Calculated properties

compound, symmetry, case, theory, remark, result, experimental value
D-type Er2Si2O7, -, -, r2SCAN, -, enthalpy of formation -3.54 eV/atom, -
tetragonal Ba4Hf3O10, I4/mmm, -, "an optimally tuned hybrid (PBE-based, with a spin-orbit correction)", -, computed optimally tuned hybrid-functional separation between the lowest direct gap and the fundamental gap 0.04 eV, -
trigonal CaBi2O6, P-31m, "temperature: 300, carriers: electrons, doping: 19", r2SCAN, -, AMSET input longitudinal modulus 149 GPa, -
monoclinic Zn7BeTe8O32, C2, -, r²SCANh, -, computed energy band gap 2.73 eV, -
tetragonal Zr2TaC3, I4/mmm, -, r2SCAN, -, enthalpy of formation -0.91 eV/atom, -
hexagonal Fe7Co, P-6m2, -, r2SCAN, -, D_calc 7.78 g/cm^3; E_coh per atom 4.53 eV/atom, -
rhombohedral IrO3, R-3c, interstitial fluorine atom, r2SCAN, with one O atom pushed out of its site, relaxation volume Ω_rel of an interstitial fluorine atom 19.7 Å³, -
orthorhombic TaRuP, Pnma, -, r2SCAN, -, G-modulus 127 GPa; Young's modulus (Y) 332 GPa, -
monoclinic SbS2, C2/m, -, r²SCAN+D4, -, volume per atom 24.1 Å3/atom, -
orthorhombic FeCo5Ga6, Immm, (110) surface plane, r2SCAN, -, E_vac − EF 4.52 eV, -
Ag2CdZn3Ga2S8, P1, -, r2SCAN, -, enthalpy of formation -0.78 eV/atom, -
PuNi3-type YIr3, -, species: O2, r2SCAN, -, negative of the reaction energy for O2 uptake 9.42 eV per molecule; first-step gravimetric O2 capacity 3.6 %, -
hexagonal SrPd2Pt3, P6/mmm, (20-21) surface plane, r2SCAN, -, surface energy 1.52 J/m², -
orthorhombic Ta24W7Sb, Fmmm, -, r2SCAN, -, computed energy band gap 0.00 eV, -
BaLa3Se4, P63/mmc, "neutral Se vacancy, Se-rich", r²SCAN+rVV10, -, defect formation enthalpy ΔHf 5.15 eV, -
Heusler Ni2MnAl, -, -, r²SCAN+rVV10, -, D_calc 6.97 g/cm^3; decomposition energy (negative if stable) -15 meV atom⁻¹; E_coh per atom 4.75 eV/atom; density of states at the Fermi level 0.76 per eV per atom, -
N-phase NaNbO3, -, -, HSEsol, -, computed energy band gap 4.23 eV, NaNbO3 (Pbcm): band gap 3.26 eV
Hf3NiGe3, C2/m, -, PBEsol, -, G-modulus 80 GPa; Young's modulus (Y) 205 GPa, -
AgAl3As2Te2, C2, -, r²SCAN+rVV10, -, bulk modulus B0 62 GPa, -
Ba2Bi2O5, P21/c, (100) surface, band alignment in G0W0 (on r²SCAN's bands), -, "E_vac − E_VBM (G0W0, lowest-energy surface) 5.79 eV; G0W0 electron affinity of the most stable surface 2.58 eV", -
rhombohedral In24Al8AsP31, R3m, -, r²SCANh, -, computed energy band gap 2.18 eV, -
tetragonal ZnAlBS4, I-4, -, DD-RSH-CAM with spin-orbit coupling, -, "computed DD-RSH-CAM direct–fundamental gap difference Eg,dir − Eg 0.04 eV", -
tetragonal AgZn2InS4, I-4, "neutral zinc vacancy, in the zinc-rich limit", r2SCAN, -, defect formation enthalpy ΔHf 3.95 eV, -
α-quartz-type GaAsO4, -, -, evGW0, -, computed energy band gap 7.05 eV, -